rVV10 run on Te5Se [C2] finished: Debye temperature from elastic wave velocities = 166.1 K
DFT (PBEsol) run on rock-salt SnTe, neutral Sn_Te center, 32-site supercell (remark: doubtful) finished: total spin moment per cell = 0.483 μB, largest atomic spin magnetic moment = 0.067 μB
PET-OMat-S (machine-learned potential) run on Hf2TaS5Se [Cm] (remark: doubtful: it includes the strain energy of another functional's geometry) finished: E_f = -1.3 eV atom⁻¹
PBEsol+D3 run on Sn3SSe5 [Cm], atomically thin sheet, thickness 1 layer finished: reciprocal of the direction-averaged inverse hole effective mass = 0.386 m_0
MACE-MPA-0 (machine-learned potential) run on CdZnTe2 [P3m1], neutral Te vacancy (next to 1 Cd and 3 Zn), 36-atom cell, from the pure elements finished: E_f = 2.7 eV
r2SCAN+D3(BJ) run on InGaP2 [P3m1], neutral V_In center, 36-site supercell finished: calculated maximum gap around the Fermi energy = 0.941 eV, calculated highest occupied to lowest unoccupied eigenvalue gap = 0.000 eV [observed: undoped In0.5Ga0.5P (alloy): band gap = 1.99 eV (13 K, direct)]
DFT (PBEsol) run on gupeiite (Fe3Si), (110) facet, thickness t = 7.8 Å (remark: doubtful) finished: near-Fermi-level density of states (DOS, window half-width ≈ 0.2 eV) = 0.894 states/eV per atom, spin polarisation in the vicinity of the Fermi level = -26.94 %
PET-OMat-S (machine-learned potential) run on ZrCr2N3 [Fmmm], neutral N vacancy (next to 5 Cr and 1 Zr), 24-atom cell, from the pure elements finished: E_f = 1.5 eV